dried a-SiO2 with strained, exposed Si sites and 1.4 free OH/nm², reaction [C6H5N]H* + MoCl5 → [C6H5N]MoCl4* + HCl at a full inhibitor layer of aniline (bound by aniline → C6H6N* + H*; 1.4 per nm²), less one molecule per cell,, cell footprint 1.45 nm², gas pressure set to 10 Pa | transition-state theory on r2SCAN+rVV10 (remark: not checked against measurements; one patch of a glass that a learned potential made; the slab has a lower form; with estimated vibrations) | log10 of the net rate per site in s⁻¹, ignoring competing reactions (250 °C): -10.2 | log10 of the net rate per site in s⁻¹, ignoring competing reactions (400 °C): -8.0 | log10 of the net rate per site in s⁻¹, ignoring competing reactions (550 °C): -6.6
amorphous Al2O3 surface with an OH density of 7.2 nm⁻², reaction C3H7Cl2OSi* + H* → C3H8Cl2OSi at a full inhibitor layer of trichloro(propyl)silane (bound by Si(nPr)Cl3 + H* → SiC3H7Cl2* + HCl; 2.7 per nm²), simulation cell cross-section 1.11 nm² | transition-state theory on ωB97M-V//r2SCAN+rVV10 (remark: r2SCAN+rVV10 missed its lab check on layers' densities and losses; one patch of a glass that a learned potential made; the loss may only thin the layer; the slab has a lower form) | log10 of the net rate per site in s⁻¹, ignoring competing reactions (150 °C): -2.4 | log10 of the net rate per site in s⁻¹, ignoring competing reactions (250 °C): 1.6 | log10 of the net rate per site in s⁻¹, ignoring competing reactions (350 °C): 4.2 | log10 of the net rate per site in s⁻¹, ignoring competing reactions (450 °C): 6.1
amorphous HfO2 with 6.7 OH per nm², reaction C4H10O3P* + H* → C4H10 + HO3P* at a full inhibitor layer of butylphosphonic acid (bound by BuPO3H2 + OH* → PC4H10O3* + H2O; 3.3 per nm²), 1.19 nm² cell | transition-state theory on HSE06-D3(BJ)//r2SCAN+rVV10 (remark: r2SCAN+rVV10 missed its lab check on layers' densities and losses; one patch of a glass that a learned potential made; other bonds change too; the loss may only thin the layer; with estimated vibrations) | log10 of the net rate per site in s⁻¹, ignoring competing reactions (150 °C): -29.4 | log10 of the net rate per site in s⁻¹, ignoring competing reactions (250 °C): -21.2 | log10 of the net rate per site in s⁻¹, ignoring competing reactions (350 °C): -15.5 | log10 of the net rate per site in s⁻¹, ignoring competing reactions (450 °C): -11.5
amorphous Si3N4 with surface densities of 4.3 NH2 and 4.3 NH per nm², reaction [CH3O3S]* + HfCp(NMe2)3 → NMe2* + [CH3O3S]Hf(C5H5)(NMe2)2 (HfCp(NMe2)3 = (cyclopentadienyl)tris(dimethylamido)hafnium) at a full inhibitor layer of methanesulfonic acid (bound by MeSO3H + NH2* → CH3SO3* + NH3; 3.4 per nm²), less one molecule per cell,, cell footprint 1.16 nm², gas pressure set to 10 Pa | transition-state theory on optB88-vdW//r2SCAN+rVV10 (remark: not checked against measurements; a higher saddle may lie on the way; an unconfirmed saddle; its edge-sharing tetrahedra may be unusually reactive; one patch of a glass that a learned potential made; the slab has a lower form; with estimated vibrations) | log10 of the net rate per site in s⁻¹, ignoring competing reactions (150 °C): -29.6 | log10 of the net rate per site in s⁻¹, ignoring competing reactions (250 °C): -24.7 | log10 of the net rate per site in s⁻¹, ignoring competing reactions (350 °C): -21.4
clean ruthenium (0001) surface, reaction CHO2* + H2O → HCOOH + OH* at a full inhibitor layer of HCOOH (bound by HCOOH → CHO2* + ½ H2; 7.6 per nm²), cell footprint 1.57 nm², gas pressure set to 10 Pa | transition-state theory on rev-vdW-DF2//r2SCAN+rVV10 (remark: r2SCAN+rVV10 missed its lab check on layers' densities and losses; other bonds change too) | log10 of the net rate per site in s⁻¹, ignoring competing reactions (150 °C): -11.6 | log10 of the net rate per site in s⁻¹, ignoring competing reactions (250 °C): -9.4 | log10 of the net rate per site in s⁻¹, ignoring competing reactions (350 °C): -7.8 | log10 of the net rate per site in s⁻¹, ignoring competing reactions (450 °C): -6.7
bare TiN(100) slab, reaction [C5H7O2]* + Ru(EtCp)(dmpd) → dmpd* + [C5H7O2]Ru(EtCp)* (Ru(EtCp)(dmpd) = (2,4-dimethylpentadienyl)(ethylcyclopentadienyl)ruthenium) at a full inhibitor layer of acetylacetone (enol) (bound by Hacac → C5H7O2* + ½ H2; 3.4 per nm²), cell footprint 1.78 nm², gas pressure set to 10 Pa | transition-state theory on r2SCAN+rVV10 (remark: not checked against measurements; from a constrained structure, not a true saddle; its electronic state is in doubt; the final products' energy is unknown; with estimated vibrations) | log10 of the net rate per site in s⁻¹, ignoring competing reactions (150 °C): -72.7 | log10 of the net rate per site in s⁻¹, ignoring competing reactions (250 °C): -59.1 | log10 of the net rate per site in s⁻¹, ignoring competing reactions (350 °C): -49.8
clean tungsten (110) surface, reaction Mo(NMe2)4 → Mo(NMe2)3* + NMe2* (Mo(NMe2)4 = tetrakis(dimethylamido)molybdenum) at a full inhibitor layer of acetylacetone (enol) (bound by Hacac → C5H7O2* + ½ H2; 2.7 per nm²), less one molecule per cell,, cell footprint 1.48 nm², gas pressure set to 10 Pa | transition-state theory on optB88-vdW//r2SCAN+rVV10 (remark: not checked against measurements; from a constrained structure, not a true saddle; its electronic state is in doubt; the product can fall back, so it assumes a further step that takes 1 s; the top may be a constrained point on the way into the layer; with estimated vibrations) | log10 of the net rate per site in s⁻¹, ignoring competing reactions (150 °C): -18.6 | log10 of the net rate per site in s⁻¹, ignoring competing reactions (250 °C): -18.4 | log10 of the net rate per site in s⁻¹, ignoring competing reactions (350 °C): -18.3
clean copper (111) surface, reaction C8H17S* → C8H17* + S* at a full inhibitor layer of 1-octanethiol (bound by OctSH → C8H17S* + ½ H2; 6.1 per nm²), simulation cell cross-section 1.48 nm² | transition-state theory on r2SCAN+rVV10 (remark: this method missed its lab check on layers' densities and losses; the product can fall back, so it assumes a further step that takes 1 s; the products may lie far above their lowest places) | log10 of the net rate per site in s⁻¹, ignoring competing reactions (150 °C): -17.2 | log10 of the net rate per site in s⁻¹, ignoring competing reactions (250 °C): -13.9 | log10 of the net rate per site in s⁻¹, ignoring competing reactions (350 °C): -11.6 | log10 of the net rate per site in s⁻¹, ignoring competing reactions (450 °C): -10.0